r2SCAN run on monoclinic Ru5MnNb4 in C2/m finished: stiffness constant D in the magnon dispersion E = Dq² = 512 meV Å², exchange stiffness = 3.7 pJ/m
r²SCAN+rVV10 run on BaAg2SiSe2S2 in C2 finished: one-dimensional rms displacement of Ag atoms at 298 K = 0.177 Å, one-dimensional rms displacement of Ba atoms at 298 K = 0.115 Å, one-dimensional rms displacement of Si atoms at 298 K = 0.099 Å, one-dimensional rms displacement of Se atoms at 298 K = 0.112 Å, one-dimensional rms displacement of S atoms at 298 K = 0.114 Å
r2SCAN run on tetragonal IrNiScSi3 in I4/mmm finished: electric field gradient (EFG) Vzz at iridium nuclei = 20.4 ×10²¹ V/m², η of the EFG at Ir = 0.00, magnitude of CQ(Ir) = 402 MHz, highest NQR transition frequency for Ir = 201 MHz
r²SCAN + spin-orbit coupling run on CsMnS2 in C2/m finished: local orbital moment on Mn with [1 0 −0.88] as the spin quantisation axis = -0.003 Bohr magnetons, local orbital moment on Mn with [0.42 0 1] as the spin quantisation axis = 0.008 Bohr magnetons